DFT results

At the r²SCAN+U+rVV10 shifted to the HSE06 gap level, CrPb2CsBr8 [P-1, triclinic] shows a principal refractive index at 589 nm approximately along b* of 2.13, a refractive index n for 589 nm light polarised nearly normal to the b–c plane of 2.17 and a n (λ = 589 nm, E at 9° to c) of 2.23.